HSE06+SOC run on YNbPd2Sn2 in Pmn21, No. 31, n-type carriers finished: thermoelectric power (TEP) at 900 K with doping of 1e+18 per cubic centimetre = -152 μV K⁻¹, thermoelectric power (TEP) at 900 K with doping of 1e+19 per cubic centimetre = -313 μV K⁻¹, thermoelectric power (TEP) at 900 K with doping of 1e+20 per cubic centimetre = -282 μV K⁻¹, thermoelectric power (TEP) at 900 K with doping of 1e+21 per cubic centimetre = -116 μV K⁻¹
HSE06+SOC run on SrMgP2O7 in P21/c, holes (remark: The holes are so heavy that they may hop rather than move in bands, which the calculation assumes) finished: thermoelectric power (TEP) at 900 K with doping of 1e+18 per cubic centimetre = 835 μV K⁻¹, thermoelectric power (TEP) at 900 K with doping of 1e+19 per cubic centimetre = 637 μV K⁻¹, thermoelectric power (TEP) at 900 K with doping of 1e+20 per cubic centimetre = 438 μV K⁻¹, thermoelectric power (TEP) at 900 K with doping of 1e+21 per cubic centimetre = 239 μV K⁻¹
HSE06+SOC run on Cu2MgGeTe4 in I-42m, No. 121, n-type carriers finished: thermoelectric power (TEP) at 900 K with doping of 1e+18 per cubic centimetre = -273 μV K⁻¹, thermoelectric power (TEP) at 900 K with doping of 1e+19 per cubic centimetre = -384 μV K⁻¹, thermoelectric power (TEP) at 900 K with doping of 1e+20 per cubic centimetre = -210 μV K⁻¹, thermoelectric power (TEP) at 900 K with doping of 1e+21 per cubic centimetre = -88 μV K⁻¹
HSE06+SOC run on antiperovskite Na3OCl, n-type carriers finished: thermoelectric power (TEP) at 900 K with doping of 1e+18 per cubic centimetre = -514 μV K⁻¹, thermoelectric power (TEP) at 900 K with doping of 1e+19 per cubic centimetre = -318 μV K⁻¹, thermoelectric power (TEP) at 900 K with doping of 1e+20 per cubic centimetre = -140 μV K⁻¹
HSE06+SOC run on cubic double perovskite barium magnesium tungstate, n-type carriers finished: thermoelectric power (TEP) at 900 K with doping of 1e+18 per cubic centimetre = -774 μV K⁻¹, thermoelectric power (TEP) at 900 K with doping of 1e+19 per cubic centimetre = -576 μV K⁻¹, thermoelectric power (TEP) at 900 K with doping of 1e+20 per cubic centimetre = -378 μV K⁻¹, thermoelectric power (TEP) at 900 K with doping of 1e+21 per cubic centimetre = -186 μV K⁻¹
HSE06+SOC run on Li2AuIn in F-43m, No. 216, n-type carriers finished: thermoelectric power (TEP) at 900 K with doping of 1e+18 per cubic centimetre = -1 μV K⁻¹, thermoelectric power (TEP) at 900 K with doping of 1e+19 per cubic centimetre = -1 μV K⁻¹, thermoelectric power (TEP) at 900 K with doping of 1e+20 per cubic centimetre = -1 μV K⁻¹, thermoelectric power (TEP) at 900 K with doping of 1e+21 per cubic centimetre = 0 μV K⁻¹
r2SCAN+SOC run on y-yttrium disilicate, n-type carriers finished: thermoelectric power (TEP) at 900 K with doping of 1e+18 per cubic centimetre = -593 μV K⁻¹, thermoelectric power (TEP) at 900 K with doping of 1e+19 per cubic centimetre = -396 μV K⁻¹, thermoelectric power (TEP) at 900 K with doping of 1e+20 per cubic centimetre = -208 μV K⁻¹, thermoelectric power (TEP) at 900 K with doping of 1e+21 per cubic centimetre = -74 μV K⁻¹
r2SCAN+SOC run on 6H-zinc selenide in P63mc, No. 186, n-type carriers finished: thermoelectric power (TEP) at 900 K with doping of 1e+18 per cubic centimetre = -379 μV K⁻¹, thermoelectric power (TEP) at 900 K with doping of 1e+19 per cubic centimetre = -194 μV K⁻¹, thermoelectric power (TEP) at 900 K with doping of 1e+20 per cubic centimetre = -61 μV K⁻¹